DFT results

intermetallic Mn2CoNi (space group P4/mmm), (110) facet, d_slab = 8.1 Å
functional: MACE-MPA-0 (machine-learned potential)
surface energy γ: 1.87 J m⁻²

α-quartz silica (space group P3_221), (0001) facet, d_slab = 5.5 Å
functional: DFT (PBE)
remark: doubtful: it includes the strain energy of another functional's geometry
surface energy γ: 2.28 J m⁻²
experimental value: SiO2 (quartz, P3121): mean surface energy 0.78 J/m² (powder)

ZrTa4C5 (space group Immm), (010) surface, 6.8 Å film
functional: DFT (PBE)
surface energy γ: 1.49 J m⁻²

AuAg (space group R-3m), (11-20) surface, 8.8 Å film
functional: WC
remark: doubtful: it includes the strain energy of another functional's geometry
surface energy γ: 1.18 J m⁻²

intermetallic W3Ni (space group Pm-3m), (111) facet, d_slab = 6.7 Å
functional: PET-OMat-S (machine-learned potential)
surface energy γ: 2.76 J m⁻²

WAlN2 (tungsten aluminum nitride) (space group P3m1), (11-20) facet, d_slab = 4.5 Å
functional: DFT (PBEsol)
surface energy γ: 1.77 J m⁻²

intermetallic Ni3In2Bi2 (space group C2/m), (110) facet, d_slab = 7.9 Å
functional: DFT (r2SCAN)
surface energy γ: 0.89 J m⁻²

CuIn2PS2 (space group I-4m2), (100) facet, d_slab = 8.0 Å
functional: DFT (PBEsol)
surface energy γ: 0.56 J m⁻²